Simulation summary

We ran r²SCAN+rVV10 on NaIn2Ga (Pnma) and found that its theoretical density is 5.66 g/cm3, its energy relative to the most stable decomposition products is 21 meV atom⁻¹, its E$_{coh}$ per atom is 2.53 eV atom⁻¹ and its density of states at the Fermi level is 0.33 per eV per atom.

When Zn$_9$Se$_8$Cl$_2$ (No. 6) is calculated with r²SCAN+rVV10, the theoretical density is 4.90 g/cm3, the energy relative to the most stable decomposition products is 34 meV atom⁻¹ and the E$_{coh}$ per atom is 2.96 eV atom⁻¹.

When Mg4CdIn2Ga4O8(PO4)4 (C2/m) is calculated with r²SCAN+rVV10, the theoretical density is 4.84 g/cm3, the energy relative to the most stable decomposition products is 47 meV atom⁻¹ and the E$_{coh}$ per atom is 5.21 eV atom⁻¹.

When Ni$_{11}$Fe$_2$O$_{14}$ (No. 2) is calculated with r²SCAN+U, the theoretical density is 6.37 g/cm3 and the energy relative to the most stable decomposition products is 35 meV atom⁻¹.

When YHfN2 (I41/amd) is calculated with r²SCAN, the theoretical density is 9.50 g/cm3, the energy relative to the most stable decomposition products is 68 meV atom⁻¹, the E$_{coh}$ per atom is 6.93 eV atom⁻¹ and the density of states at the Fermi level is 0.22 per eV per atom.

We ran r²SCAN on GaSnTaO$_6$ (No. 102) and found that its theoretical density is 7.62 g/cm3, its energy relative to the most stable decomposition products is 31 meV atom⁻¹ and its E$_{coh}$ per atom is 5.80 eV atom⁻¹.

We ran r²SCAN on Sr19In13 (P4/m) and found that its theoretical density is 4.19 g/cm3, its energy relative to the most stable decomposition products is 38 meV atom⁻¹, its E$_{coh}$ per atom is 2.49 eV atom⁻¹ and its density of states at the Fermi level is 0.68 per eV per atom.

We ran r²SCAN on europium monoxide (EuO) (No. 225) and found that its theoretical density is 8.68 g/cm3, its energy relative to the most stable decomposition products is -105 meV atom⁻¹, its E$_{coh}$ per atom is 5.54 eV atom⁻¹ and its density of states at the Fermi level is 0.47 per eV per atom. When it is measured, the density is 8.21 g/cm³.

We ran r²SCAN on Pd$_2$Cu (No. 71) and found that its theoretical density is 11.00 g/cm3, its energy relative to the most stable decomposition products is 24 meV atom⁻¹, its E$_{coh}$ per atom is 4.09 eV atom⁻¹ and its density of states at the Fermi level is 1.00 per eV per atom.

When Zn$_2$Ga$_2$S$_5$ (No. 5) is calculated with r²SCAN, the theoretical density is 3.85 g/cm3 and the E$_{coh}$ per atom is 3.47 eV atom⁻¹.

We ran r²SCAN on CsTaN2 (I-42d) and found that its theoretical density is 6.66 g/cm3, its energy relative to the most stable decomposition products is -250 meV atom⁻¹ and its E$_{coh}$ per atom is 5.68 eV atom⁻¹.

When SrLa$_6$Mn$_4$Fe$_3$GaO$_{24}$ (No. 146) is calculated with HSE, the theoretical density is 6.46 g/cm3 and the energy relative to the most stable decomposition products is 20 meV atom⁻¹.

When RbAlSi (No. 62) (NSP calculation) is calculated with r²SCAN+rVV10, the theoretical density is 2.51 g/cm3 and the E$_{coh}$ per atom is 3.12 eV atom⁻¹.

We ran r²SCAN+rVV10 on Sr$_2$Cd$_2$Bi$_3$ (No. 12) and found that its theoretical density is 7.47 g/cm3, its energy relative to the most stable decomposition products is 2 meV atom⁻¹, its E$_{coh}$ per atom is 2.68 eV atom⁻¹ and its density of states at the Fermi level is 0.01 per eV per atom.

When GdZr$_2$N$_3$ (No. 164) is calculated with r²SCAN, the theoretical density is 8.15 g/cm3, the energy relative to the most stable decomposition products is 10 meV atom⁻¹, the E$_{coh}$ per atom is 6.87 eV atom⁻¹ and the density of states at the Fermi level is 0.26 per eV per atom.

When tetragonal ruthenium sesquisilicide is calculated with r²SCAN, the theoretical density is 6.93 g/cm3, the energy relative to the most stable decomposition products is 27 meV atom⁻¹ and the E$_{coh}$ per atom is 5.91 eV atom⁻¹. Measurements on it find a density of 6.96 g/cm³ (tetragonal, 300 K).

When Li$_6$Ba$_8$Mg$_2$NF$_{23}$ (No. 44) is calculated with r²SCAN, the theoretical density is 5.17 g/cm3, the energy relative to the most stable decomposition products is 45 meV atom⁻¹ and the E$_{coh}$ per atom is 4.99 eV atom⁻¹.

We ran r²SCAN on Hf$_2$Pt$_6$B (No. 225) and found that its theoretical density is 18.26 g/cm3, its energy relative to the most stable decomposition products is 232 meV atom⁻¹, its E$_{coh}$ per atom is 6.68 eV atom⁻¹ and its density of states at the Fermi level is 0.94 per eV per atom.

When BaGdB3C3 (Cmce) is calculated with r²SCAN, the theoretical density is 5.25 g/cm3, the energy relative to the most stable decomposition products is 1 meV atom⁻¹, the E$_{coh}$ per atom is 6.37 eV atom⁻¹ and the density of states at the Fermi level is 0.19 per eV per atom.

When Pt$_3$RhSe$_4$I$_2$F$_2$ (No. 1) is calculated with rev-vdW-DF2, the theoretical density is 7.40 g/cm3, the energy relative to the most stable decomposition products is 81 meV atom⁻¹ and the density of states at the Fermi level is 0.23 per eV per atom.

We ran r²SCAN+rVV10 on TlIn$_3$Se$_4$ (No. 97) and found that its theoretical density is 6.50 g/cm3, its energy relative to the most stable decomposition products is 50 meV atom⁻¹ and its E$_{coh}$ per atom is 3.25 eV atom⁻¹.

We ran r²SCAN+rVV10 on sodium tetrasilicate (Na$_2$Si$_4$O$_9$) (No. 2) and found that its theoretical density is 2.48 g/cm3, its energy relative to the most stable decomposition products is 34 meV atom⁻¹ and its E$_{coh}$ per atom is 5.99 eV atom⁻¹. As measured, Na2Si4O9 (ertixiite, cubic) has a density of 2.35 g/cm³.

When monoclinic SrBiO$_3$ is calculated with r²SCAN, the theoretical density is 7.39 g/cm3, the energy relative to the most stable decomposition products is -3 meV atom⁻¹ and the E$_{coh}$ per atom is 4.52 eV atom⁻¹.

We ran r²SCAN on TaVB2 (Pbcm) and found that its theoretical density is 10.36 g/cm3, its energy relative to the most stable decomposition products is 43 meV atom⁻¹, its E$_{coh}$ per atom is 7.11 eV atom⁻¹ and its density of states at the Fermi level is 0.26 per eV per atom.